Simulation summary

Ce-doped tetragonal Hf0.5Zr0.5O2 (P42/nmc) with 37.5% of the cation sites substituted, zero pressure, one Ce12Hf10Zr10O64 SQS | r2SCAN+rVV10 (remark: this method missed its lab check) | energy relative to the antipolar Pbca phase -23.7 meV per formula unit